Computed values

With r2SCAN on HSE06 geometries, we obtain for the vacancy–Ge complex (Vac_N–Ge_Al) in w-AlN (charge -1, spin 1/2, about Cs symmetry, nucleus: Ge with 3 N at 1.98 to 2.01 Å, part of the defect, 2.86 Å from the atom with the most spin) (remark: this charge is never the stable one) a ⁷³Ge quadrupolar coupling constant of 50.8 MHz and a Voronoi spin population of the atom of 0.091 electrons.

Calculations on the gas-phase ligand exchange Ti(N(CH3)2)3Cp + Zn(C2H5)2 → Ti(N(CH3)2)2(C2H5)Cp + Zn(N(CH3)2)(C2H5) with PBE0-D3(BJ)//ωB97X-D3(BJ) (remark: not checked against measurements) yield a reaction enthalpy ΔHr (298 K) of 56.3 kJ mol⁻¹.

Calculations on the band of the symmetric Si-C stretch of CH3 bonded to Si (mixed with the Al-O stretch of O bonded to three Al and Si; one mode per cell) at the reacting site after the step SiMe3(NMe2) → SiMe3* + NMe2* on clean alpha-Al2O3 (0001) (simulation cell of 1.4 nm²) with PBEsol (remark: other bonds also changed, which the equation doesn't show; the product may have lower forms) yield an average length of the bonds undergoing the stretching vibration of 1.865 Å.

With PBEsol on HSE06 geometries, we obtain for the N–Cl complex (N_C–Cl_C) in 4H-SiC (4H polytype, charge -1, spin 1/2, on the hexagonal site of C and the hexagonal site of C, about C1 symmetry, nucleus: Si with 4 C at 1.88 to 1.89 Å, 2.68 Å from the atom with the most spin) a Voronoi spin population of the atom of 0.054 electrons.

Calculations on an O atom (bonded to 2 In and 1 Ga; 3.10 Å from the defect) at an O vacancy (charge 0; the missing O was bonded to 1 In and 2 Ga; nearest metals Ga at 1.5 Å, In at 1.5 Å, Ga at 2.5 Å, Ga at 3.3 Å and In at 3.4 Å) in amorphous In-Ga mixed oxide with a molar In-to-Ga ratio of 1:2 with r2SCAN (remark: such values missed their lab check; a learned potential made the glass) yield a ¹⁷O quadrupole coupling C_Q (eQV_zz/h) of 5.13 MHz and an asymmetry parameter η of the electric field gradient tensor of 0.51.

Calculations on an O atom (bonded to 2 In, 1 Ga and 1 Zn; 3.38 Å from the defect) at interstitial H (charge +1; as a hydroxyl; nearest metals Ga at 2.6 Å, Zn at 2.6 Å, In at 2.7 Å, In at 2.7 Å and In at 2.7 Å) in a-In–Ga–Zn–O with cation ratio In:Ga:Zn = 2:3:1 with LAK on r2SCAN geometries (remark: such values missed their lab check; a learned potential made the glass; the structure isn't a minimum in HSE06; includes a lasting rearrangement of the glass) yield a ¹⁷O quadrupole coupling C_Q (eQV_zz/h) of 3.04 MHz.

Calculations on the Sn–Be complex (Sn_Ga–Be_Ga) in zinc-blende GaAs (charge 0, atom: Be with 4 As at 2.29 to 2.30 Å, part of the defect) with r2SCAN ΔSCF (remark: such values missed their lab check, which had only other elements; one k-point can split like atoms by about 0.3 eV; functionals differ on Be's initial-state shifts) yield an initial-state contribution to the Be 1s core-level shift relative to substitutional Be on the Ga site in charge state -1 of 0.25 eV and a final-state screening term in ΔEB(Be 1s) relative to Be_Ga(q = -1) of 0.01 eV.

Calculations on Sn on Si's site next to interstitial Cu in α-quartz SiO2 (P3221) (in its lowest form at each charge) with HSE06 (remark: the supercell may bias an open shell's anisotropy; not checked against measurements) yield a change in defect formation energy at -1.5% volumetric strain under hydrostatic deformation, charge state +2, Fermi level at the VBM of 34 meV, a change in defect formation energy at +1.5% volumetric strain under hydrostatic deformation, charge state +2, Fermi level at the VBM of -18 meV, a change in defect formation energy at -2% biaxial strain in the (001) plane for charge state +2, with the Fermi level at the VBM of 160 meV, a change in defect formation energy at +2% biaxial strain in the (001) plane for charge state +2, with the Fermi level at the VBM of -81 meV, an E_form(ε = -1%) − E_form(ε = 0), uniaxial σ ∥ [100], q = +2, EF = EV, lowest-energy orientation of -11 meV and an E_form(ε = +1%) − E_form(ε = 0), uniaxial σ ∥ [100], q = +2, EF = EV, lowest-energy orientation of -64 meV.